We ran r²SCAN+rVV10 on Sr2Ag2Hg2Nb3O10 [Cmmm, #65] and found that its contrast of the reflectance between polarisations at 633 nm is 31 points.